Simulation summary

Compound  Symmetry  System  Method  Remark  Result
SrLa2Ag  #99  -  DFT (PBEsol)  -  density of states within about 0.2 eV of the Fermi level 1.255 states/eV per atom
MoCo3Al2 (101) surface  #123  thickness t = 7.9 Å  HSE06 hybrid DFT  -  density of states within about 0.2 eV of the Fermi level 0.270 states/eV per atom
Mg3AgCu2 (110) surface  #123  thickness t = 4.4 Å  DFT-LDA  doubtful  density of states within about 0.2 eV of the Fermi level 0.456 states/eV per atom
Au2GeBi2  P-1  (010) surface, 12.0 Å film  r2SCAN meta-GGA  -  density of states within about 0.2 eV of the Fermi level 0.430 states/eV per atom
Fe2Pt3Ni  P4/mmm  (110) surface, 7.6 Å film  DFT (PBEsol)  -  density of states within about 0.2 eV of the Fermi level 1.236 states/eV per atom; spin polarisation near the Fermi level -49.30 %; largest spin moment on one atom 3.137 μB
Bi2Te3-type In2Te3  -  two-dimensional (2D) nanosheet, 3 layers thick  DFT-LDA  doubtful  density of states within about 0.2 eV of the Fermi level 0.425 states/eV per atom
Sr2AuIn3 (010) surface  #8  thickness t = 4.9 Å  r2SCAN+SOC  -  density of states within about 0.2 eV of the Fermi level 0.714 states/eV per atom
Hf2TaSe6  #12  -  DFT-LDA  -  density of states within about 0.2 eV of the Fermi level 0.328 states/eV per atom
Sc2HfPd3Ge3 (110) surface  #38  thickness t = 5.5 Å  DFT (PBEsol)  -  density of states within about 0.2 eV of the Fermi level 0.716 states/eV per atom
PtTe5 (100) surface  #65  thickness t = 6.2 Å  HSE06 hybrid DFT  -  density of states within about 0.2 eV of the Fermi level 0.472 states/eV per atom
CoPt2Cu (11-20) surface  #160  thickness t = 6.7 Å  r2SCAN meta-GGA  -  density of states within about 0.2 eV of the Fermi level 0.695 states/eV per atom; spin polarisation near the Fermi level -25.59 %; largest spin moment on one atom 2.210 μB
ZrTiPdIn (110) surface  #99  thickness t = 8.5 Å  rev-vdW-DF2  -  density of states within about 0.2 eV of the Fermi level 1.132 states/eV per atom
TaNb3Ti2C6  C2/m  (100) surface, 9.3 Å film  DFT (PBEsol)  -  density of states within about 0.2 eV of the Fermi level 0.426 states/eV per atom
Cs2NbBr2I4  C2/m  (110) surface, 13.6 Å film  DFT (PBEsol)  -  density of states within about 0.2 eV of the Fermi level 1.077 states/eV per atom
SrMgPd (100) surface  #62  thickness t = 11.3 Å  HSE06 hybrid DFT  -  density of states within about 0.2 eV of the Fermi level 0.442 states/eV per atom
FeIr2Pd  R3m  (11-20) surface, 4.0 Å film  r2SCAN meta-GGA  -  density of states within about 0.2 eV of the Fermi level 0.866 states/eV per atom; spin polarisation near the Fermi level -1.35 %; largest spin moment on one atom 3.299 μB
Fe2Pt2Ni3  #139  -  DFT (PBEsol)  -  density of states within about 0.2 eV of the Fermi level 1.234 states/eV per atom; spin polarisation near the Fermi level -61.73 %; shear modulus (Hill average) 80.25 GPa; Young's modulus (Hill average) 215.6 GPa; elastic constant C11 390.3 GPa; elastic constant C12 121.0 GPa
Co2Hf3Si4  #12  -  HSE03  -  density of states within about 0.2 eV of the Fermi level 0.392 states/eV per atom
Sc2HfGa  -  (110) film, about 9 Å thick (on the ordered crystal's own axes), with Pb for the outermost Ga  HSE06 hybrid DFT  -  density of states within about 0.2 eV of the Fermi level 0.646 states/eV per atom
δ-Pd2Al3 (10-10) surface  #164  thickness t = 14.6 Å  HSE06 hybrid DFT  -  density of states within about 0.2 eV of the Fermi level 0.232 states/eV per atom
Ti5WCo4 (110) surface  #123  thickness t = 6.4 Å  HSE06 hybrid DFT  -  density of states within about 0.2 eV of the Fermi level 0.564 states/eV per atom
NpPd2Ge2  #139  -  PBEsol+SOC  -  density of states within about 0.2 eV of the Fermi level 1.546 states/eV per atom; largest spin moment on one atom 3.256 μB; largest orbital moment on one atom, in size 3.378 μB
MoIrAl (100) surface  #74  thickness t = 13.7 Å  r2SCAN meta-GGA  -  density of states within about 0.2 eV of the Fermi level 0.611 states/eV per atom
TaRh2  #63  -  vdW-DF2  -  density of states within about 0.2 eV of the Fermi level 0.670 states/eV per atom